Simulation summary

(112̄0) Th₂N₂Se surface in P3̄m1, 4.0-Å-thick slab by r²SCAN => E_vac − E_VBM 4.16 eV
(112̄0) Cs₂KI₃ surface in P3̄m1, 10.5-Å-thick slab by r2SCAN+D3(BJ)+SOC => γ_surf 0.21 J/m²
ScNi5 in Cmmm by r²SCAN => density of states N(E) averaged over approximately EF ± 0.4 eV 0.885 states/eV per atom, spin polarisation near the Fermi level -44.72 %, largest on-site spin moment 0.455 μB
(010) Mg₃S₂Se surface in Cc, 6.1-Å-thick slab by HSE => electron affinity 2.82 eV
Ca₂Rh₄AlSi₃ in C222, arsenic replacing silicon (As_{Si}) (4-fold site), 1 out of 9 by GGA-PBEsol (remark: doubtful: it relaxed to a cell whose proportions differ from the given one's by over 8%) => substitutional energy 0.31 eV
LaYO2Te in I4mm, (100) surface, 8.0 Å film by MACE-MPA-0 (machine-learned potential) => γ_surf 0.75 J/m²
NbMo₅W in Pm by r²SCAN => average distance from Mo to its 8 nearest neighbors 2.748 Å, average distance from W to its 8 nearest neighbors 2.749 Å
K2MgH4Cr2O10 in P-1, Cl substituting for O (site 2 of 5), 1 in 20 by TM => calculated occupied-unoccupied gap 0.623 eV
(101) ZrTi₄ surface in I4/m, 10.5-Å-thick slab by MS-B86bl => work function Φ 3.44 eV
Y2Pt4Al3Ge in P-4m2, neutral Al vacancy (4-fold site), 30-atom cell, from the pure elements by HSE (remark: doubtful: it includes the strain energy of another functional's geometry) => E_form 2.09 eV
WMoSi₄C₆ in P3m1, aluminum replacing silicon (Al_{Si}) (site 1 of 4), 1 out of 16 by GGA-PBEsol => density of states N(E) averaged over approximately EF ± 0.4 eV 0.302 states/eV per atom
Sr4SiGeO8 in Pc by MS0 (remark: doubtful: it includes the strain energy of another functional's geometry) => excess enthalpy over a mechanical mixture of P21/c Sr₂SiO₄ and P21/c Sr₂GeO₄ 3.659 meV atom⁻¹
VW₃O₈ in Immm by r2SCAN-L => density of states N(E) averaged over approximately EF ± 0.4 eV 0.359 states/eV per atom, spin polarisation near the Fermi level -12.09 %, largest on-site spin moment 1.655 μB
Mg₂CuAl, (0001)-cut slab, approximately 13 Å thick, indexed in the ordered unit cell, with Zn on the outermost Mg sites by HISS => calculated E_gap 0.00 eV
LuAuSi in P-6m2, In substituting for Si, 1 in 8 by r²SCAN => substitutional energy 0.40 eV
HgIn₂PbICl₃ in Cm by r²SCAN => average electron effective mass 0.41 m₀
Cu₂GeSeTe₂ in Cmc2₁ by HSE => calculated largest energy gap near the Fermi level 0.430 eV, calculated occupied-unoccupied gap 0.430 eV
Hf2VS4Se2 in C2/m by r2SCAN+D3(BJ) => density of states N(E) averaged over approximately EF ± 0.2 eV 0.221 states/eV per atom, spin polarisation near the Fermi level 74.95 %, largest on-site spin moment 1.179 μB
MgSn₇O₈ in Amm2, atomically thin sheet, thickness of 2 layers by LDA => calculated E_gap 1.52 eV
(110) half-Heusler YbPtSb surface, 6.9-Å-thick slab by GGA-PBEsol => density of states N(E) averaged over approximately EF ± 0.2 eV 4.726 states/eV per atom
La₃Pt₄Ge₂ in C2/m by r²SCAN => density of states N(E) averaged over approximately EF ± 0.2 eV 0.593 states/eV per atom
V₃FeGaSe₈ in R3m by GGA-PBEsol => density of states N(E) averaged over approximately EF ± 0.4 eV 0.474 states/eV per atom, spin polarisation near the Fermi level -16.18 %, largest on-site spin moment 1.070 μB
FeAg₃C₆N₆ in P3̄1m, boron replacing carbon (B_{C}), 1 out of 12 by PBEsol+DMFT => largest screened d-shell local moment in the paramagnetic phase 0.873 μB, maximum instantaneous local moment of a d shell 1.641 μB
(100) Cs₂CdAsH surface in P2₁/m, 7.2-Å-thick slab by N12-SX => calculated E_gap 1.28 eV